First-principles data

Crystal & System & Theory & Remark & Result \\
\hline
CH$_3$ adsorbed on Co/Si-terminated CoSi(100) precovered with 6.8 CH$_3$ per nm² & 1.17 nm² surface supercell & rev-vdW-DF2 & the layer rearranges into a higher form than its reference, and a lower one may exist & shortest C–Si bond length between adsorbate and surface 1.95 Å; shortest C–Co bond length between adsorbate and surface 2.23 Å; shortest H–Co bond length between adsorbate and surface 1.77 Å; largest C-H bond length inside the adsorbate 1.15 Å \\
HCHO* on Si-terminated NiSi$_2$(111) precovered with 15.6 Si*/nm² & 1.15 nm² surface supercell & rev-vdW-DF2 & the surface itself rearranges; the layer rearranges into a lower form than its reference & shortest C–Si bond length between adsorbate and surface 1.94 Å; shortest O–Si bond length between adsorbate and surface 1.72 Å; internal C-H bond length of the adsorbate 1.10 Å; internal C-O bond length of the adsorbate 1.45 Å \\
CH2 adsorbed on Si-terminated C54-TiSi2(111) precovered with 10.3 CH3 per nm² & 1.36 nm² cell & rev-vdW-DF2 & the surface itself rearranges; the layer rearranges into a higher form than its reference, and a lower one may exist; an adsorbed state may be short-lived; the layer has a lower arrangement that the search missed; may include a further rebuilding of the surface & shortest C–Si bond length between adsorbate and surface 1.93 Å; shortest C–Ti bond length between adsorbate and surface 2.19 Å; shortest H–Ti bond length between adsorbate and surface 2.01 Å; largest C-H bond length inside the adsorbate 1.13 Å \\